According to DFT (r2SCAN), MgPd16Si15 [Cm] has a bulk elastic modulus of 157 GPa.
At the the study of doping limits (r2SCAN, against HSE06's band edges) level, boron subphosphide [R3̄m] shows a lowest Fermi level attainable by p-type doping, referenced to the VBM of -0.86 eV and a depth of the n-type pinning level below the bottom of the conduction band of 0.05 eV.
According to the study of a defect in HSE06 (with r2SCAN's lattice and size correction), bromine replacing oxygen in orthorhombic yttrium molybdate [Pbcn] has an EC − ED (HSE06) of 1.71 eV, a HSE06 defect acceptor level above the VBM of 5.50 eV and a min(ET − EV, EC − ET) for the deepest defect level in HSE06 of 1.71 eV.
At the r2SCAN+rVV10 level, CsSbTeO6 [Imma] shows a heat of formation of -1.60 eV atom⁻¹.
At the hybrid DFT (HSE06) level, LaZrSbO₆ [P312] shows a mean atomic volume of 14.4 Å³/atom.
At the DFT (r2SCAN) level, Heusler Ni₂VAl shows a shear elastic modulus of 65 GPa and an elastic modulus of 176 GPa.
According to DFT (r2SCAN), MnNi₃Ge₂ [P6₃/mmc] has a largest atomic magnetic moment of 3.85 μB, a saturation magnetisation μ_0M_s of 0.00 T, an abs((N_↑ − N_↓)/(N_↑ + N_↓)) at EF of 0.00 % and an E(lowest non-FM order) − E(FM) of -16 meV per magnetic atom.
According to r2SCAN+rVV10, Au(SO₃)Br [P1̄] has a hole self-trapping energy of 0.05 eV and a separation between the STH level and the top of the valence band of 0.44 eV.
According to G0W0@r2SCAN (with r2SCAN's spin-orbit coupling added), silver metasilicate [P2₁2₁2₁] has a computed Eg,dir − Eg (G0W0+SOC) of 0.00 eV.
According to r2SCAN+rVV10, Sc5TlGa2 [I4/mcm] has a computed Eg of 0.00 eV.
According to DFT (r2SCAN), Ba₃Sc(BO₃)₃ [R3̄] has a magnetization M of 0.00 Bohr magnetons per atom.
According to r2SCAN+rVV10, 6R-calcium disilicide (011̄2) has a surface formation energy of 1.15 J/m2.
At the DFT (r2SCAN) level, Re₄As₅S₄ [F4̄3m] shows a mean atomic volume of 18.9 Å³/atom.
At the DFT (r2SCAN) level, LaAg₂Si₂ [I4/mmm] shows a ρ of 6.90 g cm⁻³, a ΔE vs. competing phases of -26 meV per atom, a cohesive energy per atom of 4.29 eV atom⁻¹ and a density of states at the Fermi level of 0.25 per eV per atom.
According to r2SCANh, Pb₈Zr₄Ti₃SiO₂₄ [I4mm] has a mean atomic volume of 13.1 Å³/atom.
According to DFT (r2SCAN), Ca₃Au₃In (201) [Pnma] has a surface formation energy of 0.82 J/m2.